Simulation summary

Rb2Cu2ZrTe4 in C222, no. 21
functional: r2SCAN+rVV10
Zr NQCC (absolute value): 12.6 MHz
frequency of the uppermost Zr NQR line: 3.78 MHz
principal EFG component Vzz at the Te site: 16.8 ×10²¹ V/m²
quadrupole asymmetry parameter for tellurium: 0.75

TiMoGe in Pnma, no. 62
functional: r2SCAN meta-GGA
Mo NQCC (absolute value): 3.32 MHz
frequency of the uppermost Mo NQR line: 0.994 MHz
principal EFG component Vzz at the Ge site: -5.96 ×10²¹ V/m²
quadrupole asymmetry parameter for germanium: 0.08
Ge NQCC (absolute value): 28.2 MHz
frequency of the uppermost Ge NQR line: 4.71 MHz

(ClF2)(AsF6) (difluorochlorine(III) hexafluoroarsenate) in C2/c, no. 15
functional: r2SCAN+rVV10
Cl NQCC (absolute value): 150 MHz
frequency of the uppermost Cl NQR line: 75.9 MHz

Sr2LaGe6 in P6/mmm, no. 191
functional: r2SCAN meta-GGA
La NQCC (absolute value): 4.21 MHz
frequency of the uppermost La NQR line: 0.902 MHz
principal EFG component Vzz at the Ge site: -7.98 ×10²¹ V/m²
quadrupole asymmetry parameter for germanium: 0.03
Ge NQCC (absolute value): 37.8 MHz
frequency of the uppermost Ge NQR line: 6.31 MHz